Simulation summary

compound	symmetry	functional	logarithmic volume derivative of the magnetic moment	bulk modulus [GPa]
tetragonal Mn2NiGa	I-4m2	r2SCAN	1.00	80.3
Sr5Ca2	C2/c	r2SCAN	-0.71	13.3